BaScSn (100) in P4/nmm, #129, d_slab = 5.0 Å; HSE06; calculated E_gap 0.00 eV
NiCu₃ (100) in I4/mmm, #139, d_slab = 8.9 Å; r2SCAN+rVV10; calculated E_gap 0.00 eV; vs lab value: bulk Cu0.75Ni0.25 (alloy, Fm-3m): band gap 0 eV (metallic, no gap)
ordered Ca₅N₂Se₀.₅S₁.₅ in P1, #1; DD-RSH-CAM; calculated E_gap 2.81 eV
AuCu2Zn in Pmmm; r²SCAN; calculated E_gap 0.00 eV
ordered Mg₀.₇₅Cd₀.₂₅Se₀.₂₅Te₀.₇₅ in Amm2, #38; HSE06; calculated E_gap 2.22 eV
trirutile zinc tantalate (001), d_slab = 13.7 Å; HSE06; calculated E_gap 4.17 eV; vs lab value: bulk ZnTa2O6 (Pbcn): band gap 4.36 eV
RhSbS (001) in P2₁3, #198, d_slab = 9.0 Å; sX-LDA; calculated E_gap 0.39 eV
Hf₄O (010) in Fdd2, #43, d_slab = 13.9 Å; HISS; calculated E_gap 0.00 eV
Ba₅SnS₆ in C2/m, #12; PBE0; calculated E_gap 3.27 eV
TiMo11 in Cmmm, (010) surface, 13.2 Å film; PBEsol; calculated E_gap 0.00 eV
La₃MnGa₃Ge₂ (101̄0) in P6̄2m, #189, d_slab = 6.2 Å; PBEsol (remark: not the ground state); calculated E_gap 0.00 eV
MgPd₃Au₃ in P6₃/m, #176; HSE06; calculated E_gap 0.00 eV